Calculated properties

| Formula | Space group | Theory | Crystallographic density Dx [g/cm3] | Mean nearest-neighbor separation [Å] | a [Å] | Lattice parameter b [Å] | Cell parameter along the c axis [Å] | Mean bond length between the Nb site and its 8 nearest neighbours [Å] |
|---|---|---|---|---|---|---|---|---|
| Nb2VW3 | Cmmm | DFT (PBEsol) | 13.86 | 2.673 | 3.157 | 4.493 | 13.32 | 2.766 |